DFT results

| Crystal | Space group | Functional | Remark | Result |
|---|---|---|---|---|
| tetragonal CCrTa | P4/mmm | r2SCAN meta-GGA | - | site magnetic moment (max.) 1.63 μB; magnetic polarization J 0.00 T; absolute DOS spin polarization at EF 0.00 %; energy by which FM order is favored over the best competing order -83 meV per magnetic atom |
| rhombohedral MnNi3O6 | R3 | r2SCAN+U | - | site magnetic moment (max.) 2.54 μB; magnetic polarization J 0.13 T; energy by which FM order is favored over the best competing order -28 meV per magnetic atom |
| triclinic NbS5W | P1 | r2SCAN+rVV10 | - | site magnetic moment (max.) 0.60 μB; magnetic polarization J 0.00 T; energy by which FM order is favored over the best competing order -1 meV per magnetic atom |
| SrCoO2F | P21 | r2SCAN+U | - | site magnetic moment (max.) 2.68 μB; magnetic polarization J 0.00 T; energy by which FM order is favored over the best competing order -126 meV per magnetic atom |
| orthorhombic Al5Be20Mn3Ni2 | Imm2 | r2SCAN meta-GGA | - | site magnetic moment (max.) 2.57 μB; magnetic polarization J 0.00 T; absolute DOS spin polarization at EF 0.00 %; energy by which FM order is favored over the best competing order -65 meV per magnetic atom |
| triclinic AsCoCuO5 | P-1 | r2SCAN+U+rVV10 | - | site magnetic moment (max.) 2.67 μB; absolute DOS spin polarization at EF 100 % |
| Ni2ScS4 | C2/m | r2SCAN meta-GGA | - | site magnetic moment (max.) 1.14 μB; magnetic polarization J 0.00 T; absolute DOS spin polarization at EF 0.00 %; energy by which FM order is favored over the best competing order -9 meV per magnetic atom |
| orthorhombic CrMo2V | Cmme | r2SCAN meta-GGA | - | site magnetic moment (max.) 2.71 μB; magnetic polarization J 0.00 T; absolute DOS spin polarization at EF 0.00 % |
| trigonal Co2Rh | P-3m1 | r2SCAN+rVV10 | - | site magnetic moment (max.) 2.07 μB; magnetic polarization J 1.47 T; absolute DOS spin polarization at EF 70 %; energy by which FM order is favored over the best competing order 48 meV per magnetic atom |
| rhombohedral AlGa4Mn3Y4 | R3m | r2SCAN meta-GGA | - | site magnetic moment (max.) 3.80 μB; magnetic polarization J 0.00 T; absolute DOS spin polarization at EF 0.00 %; energy by which FM order is favored over the best competing order -153 meV per magnetic atom |
| cubic CrF6NaRb2 | Fm-3m | r2SCAN+U | the magnetic order is undecided | site magnetic moment (max.) 2.41 μB; magnetic polarization J 0.24 T; energy by which FM order is favored over the best competing order 0.0 meV per magnetic atom |
| tetragonal Mo3N4 | P4/mmm | r2SCAN meta-GGA | - | site magnetic moment (max.) 0.67 μB; magnetic polarization J 0.00 T; absolute DOS spin polarization at EF 0.00 %; energy by which FM order is favored over the best competing order -45 meV per magnetic atom |